DFT results

r²SCAN predicts that ScZr2Rh2 in Cmcm has a states at the Fermi level per eV per atom of its element (Sc 3d) of 0.43, a states at the Fermi level per eV per atom of its element (Zr 4d) of 0.66 and a states at the Fermi level per eV per atom of its element (Rh 4d) of 0.33. r²SCAN gives ZrB12 in Fm-3m a states at the Fermi level per eV per atom of its element (Zr 4d) of 0.36 and a states at the Fermi level per eV per atom of its element (B 2p) of 0.068. r²SCAN predicts that Zr4RhSi in P4/mcc has a states at the Fermi level per eV per atom of its element (Zr 4d) of 1.03, a states at the Fermi level per eV per atom of its element (Rh 4d) of 0.31 and a states at the Fermi level per eV per atom of its element (Si 3p) of 0.17. r²SCAN predicts that Zn3AgIr2 in #65 has a states at the Fermi level per eV per atom of its element (Ir 5d) of 0.26, a states at the Fermi level per eV per atom of its element (Ag 4d) of 0.031 and a states at the Fermi level per eV per atom of its element (Zn 3d) of 0.010. r²SCAN gives SnInSr2 in #11 a states at the Fermi level per eV per atom of its element (Sr 4d) of 0.39, a states at the Fermi level per eV per atom of its element (In 5s) of 0.010, a states at the Fermi level per eV per atom of its element (In 5p) of 0.71, a states at the Fermi level per eV per atom of its element (Sn 5s) of 0.006 and a states at the Fermi level per eV per atom of its element (Sn 5p) of 0.25. r²SCAN predicts that MnYC2 in #194 has a states at the Fermi level per eV per atom of its element (Y 4d) of 0.33, a states at the Fermi level per eV per atom of its element (Mn 3d) of 0.45 and a states at the Fermi level per eV per atom of its element (C 2p) of 0.10. r²SCAN predicts that AlB2-type ScB2 has a states at the Fermi level per eV per atom of its element (Sc 3d) of 0.58 and a states at the Fermi level per eV per atom of its element (B 2p) of 0.12. r²SCAN predicts that TaFe4Ag in F-43m has a states at the Fermi level per eV per atom of its element (Ta 5d) of 1.24, a states at the Fermi level per eV per atom of its element (Fe 3d) of 1.19 and a states at the Fermi level per eV per atom of its element (Ag 4d) of 0.17. r²SCAN predicts that Ta3VMo8 in Immm has a states at the Fermi level per eV per atom of its element (Ta 5d) of 0.30, a states at the Fermi level per eV per atom of its element (V 3d) of 0.58 and a states at the Fermi level per eV per atom of its element (Mo 4d) of 0.31. r²SCAN gives Zn4RuTi5 in #123 a states at the Fermi level per eV per atom of its element (Ti 3d) of 0.53, a states at the Fermi level per eV per atom of its element (Ru 4d) of 0.098 and a states at the Fermi level per eV per atom of its element (Zn 3d) of 0.007. r²SCAN gives Mn5Ta4Hf in #123 a states at the Fermi level per eV per atom of its element (Hf 5d) of 0.15, a states at the Fermi level per eV per atom of its element (Ta 5d) of 0.11 and a states at the Fermi level per eV per atom of its element (Mn 3d) of 0.53. r²SCAN gives ZrPd15Bi4 in P4/mmm a states at the Fermi level per eV per atom of its element (Zr 4d) of 0.56, a states at the Fermi level per eV per atom of its element (Pd 4d) of 0.56, a states at the Fermi level per eV per atom of its element (Bi 6s) of 0.061 and a states at the Fermi level per eV per atom of its element (Bi 6p) of 1.14. r²SCAN gives CuHf4Ge4 in #12 a states at the Fermi level per eV per atom of its element (Hf 5d) of 0.60, a states at the Fermi level per eV per atom of its element (Cu 3d) of 0.15, a states at the Fermi level per eV per atom of its element (Ge 4s) of 0.013 and a states at the Fermi level per eV per atom of its element (Ge 4p) of 0.11. r²SCAN gives BaSr5Zn6 in Cmmm a states at the Fermi level per eV per atom of its element (Ba 5d) of 0.90, a states at the Fermi level per eV per atom of its element (Sr 4d) of 0.76 and a states at the Fermi level per eV per atom of its element (Zn 3d) of 0.005. r²SCAN gives Pt5Pd5Y2 in #47 a states at the Fermi level per eV per atom of its element (Y 4d) of 0.21, a states at the Fermi level per eV per atom of its element (Pd 4d) of 0.69 and a states at the Fermi level per eV per atom of its element (Pt 5d) of 0.86. r²SCAN predicts that MnFeSi in P-62m has a states at the Fermi level per eV per atom of its element (Mn 3d) of 0.30, a states at the Fermi level per eV per atom of its element (Fe 3d) of 0.98 and a states at the Fermi level per eV per atom of its element (Si 3p) of 0.16. r²SCAN gives GaAu4Ge in #10 a states at the Fermi level per eV per atom of its element (Au 5d) of 0.090, a states at the Fermi level per eV per atom of its element (Ga 4s) of 0.14, a states at the Fermi level per eV per atom of its element (Ga 4p) of 0.32, a states at the Fermi level per eV per atom of its element (Ge 4s) of 0.062 and a states at the Fermi level per eV per atom of its element (Ge 4p) of 0.42. r²SCAN gives Au8InGa2 in C2/m a states at the Fermi level per eV per atom of its element (Au 5d) of 0.072, a states at the Fermi level per eV per atom of its element (In 5s) of 0.10, a states at the Fermi level per eV per atom of its element (In 5p) of 0.34, a states at the Fermi level per eV per atom of its element (Ga 4s) of 0.094 and a states at the Fermi level per eV per atom of its element (Ga 4p) of 0.28. r²SCAN gives rock-salt LuS in Fm-3m a states at the Fermi level per eV per atom of its element (Lu 5d) of 0.65, a states at the Fermi level per eV per atom of its element (Lu 4f) of 0.003 and a states at the Fermi level per eV per atom of its element (S 3p) of 0.075. r²SCAN predicts that InZn4Pt5 in #123 has a states at the Fermi level per eV per atom of its element (Pt 5d) of 0.17, a states at the Fermi level per eV per atom of its element (Zn 3d) of 0.008, a states at the Fermi level per eV per atom of its element (In 5s) of 0.036 and a states at the Fermi level per eV per atom of its element (In 5p) of 0.24. r²SCAN predicts that SrMg2AuSn in I4mm has a states at the Fermi level per eV per atom of its element (Sr 4d) of 0.56, a states at the Fermi level per eV per atom of its element (Au 5d) of 0.050, a states at the Fermi level per eV per atom of its element (Sn 5s) of 0.025 and a states at the Fermi level per eV per atom of its element (Sn 5p) of 0.55. r²SCAN gives CoYB4 in #139 a states at the Fermi level per eV per atom of its element (Y 4d) of 0.17, a states at the Fermi level per eV per atom of its element (Co 3d) of 0.74 and a states at the Fermi level per eV per atom of its element (B 2p) of 0.092. r²SCAN+rVV10 predicts that PtVTe2 in P21/c has a states at the Fermi level per eV per atom of its element (Pt 5d) of 0.27, a states at the Fermi level per eV per atom of its element (V 3d) of 0.62, a states at the Fermi level per eV per atom of its element (Te 5s) of 0.005 and a states at the Fermi level per eV per atom of its element (Te 5p) of 0.22. r²SCAN gives Ga3Au2 in #164 a states at the Fermi level per eV per atom of its element (Au 5d) of 0.10, a states at the Fermi level per eV per atom of its element (Ga 4s) of 0.12 and a states at the Fermi level per eV per atom of its element (Ga 4p) of 0.30. r²SCAN predicts that Zn8Au5Cu in #82 has a states at the Fermi level per eV per atom of its element (Cu 3d) of 0.053, a states at the Fermi level per eV per atom of its element (Au 5d) of 0.056 and a states at the Fermi level per eV per atom of its element (Zn 3d) of 0.006. r²SCAN+rVV10 gives IrBa6O2 in #15 a states at the Fermi level per eV per atom of its element (Ba 5d) of 0.45, a states at the Fermi level per eV per atom of its element (Ir 5d) of 0.073 and a states at the Fermi level per eV per atom of its element (O 2p) of 0.031. r²SCAN predicts that HfZrTi in P63/mmc has a states at the Fermi level per eV per atom of its element (Hf 5d) of 0.46, a states at the Fermi level per eV per atom of its element (Zr 4d) of 0.56 and a states at the Fermi level per eV per atom of its element (Ti 3d) of 0.91. r²SCAN gives Sn4Cu9Ca in #140 a states at the Fermi level per eV per atom of its element (Ca 3d) of 0.31, a states at the Fermi level per eV per atom of its element (Cu 3d) of 0.054, a states at the Fermi level per eV per atom of its element (Sn 5s) of 0.020 and a states at the Fermi level per eV per atom of its element (Sn 5p) of 0.23. r²SCAN gives Ti5RhGa6 in Immm a states at the Fermi level per eV per atom of its element (Ti 3d) of 1.07, a states at the Fermi level per eV per atom of its element (Rh 4d) of 0.99, a states at the Fermi level per eV per atom of its element (Ga 4s) of 0.033 and a states at the Fermi level per eV per atom of its element (Ga 4p) of 0.17. r²SCAN gives Bi2Sn2InPt7 in #139 a states at the Fermi level per eV per atom of its element (Bi 6p) of 0.50. r²SCAN predicts that LaRh2As2 in I4/mmm has a states at the Fermi level per eV per atom of its element (La 5d) of 1.00, a states at the Fermi level per eV per atom of its element (La 4f) of 0.17, a states at the Fermi level per eV per atom of its element (Rh 4d) of 1.05, a states at the Fermi level per eV per atom of its element (As 4s) of 0.047 and a states at the Fermi level per eV per atom of its element (As 4p) of 0.47. r²SCAN predicts that Pt3Ge2Si2 in #12 has a states at the Fermi level per eV per atom of its element (Pt 5d) of 0.15, a states at the Fermi level per eV per atom of its element (Ge 4s) of 0.029, a states at the Fermi level per eV per atom of its element (Ge 4p) of 0.26 and a states at the Fermi level per eV per atom of its element (Si 3p) of 0.25.